First-principles data

AlPtLa2 (Amm2, No. 38) by PET-MAD-S 1.6 (machine-learned potential) => minimum optical phonon frequency ω_min at the Γ point (imaginary modes negative) 41.24 cm⁻¹
ZnMg3S3Se (R3m), +1% biaxial strain in the (11-20) plane by PBEsol => minimum optical phonon frequency ω_min at the Γ point (imaginary modes negative) 39.88 cm⁻¹, average ε∞ 4.789, zero-frequency electronic refractive index (directional average) 2.188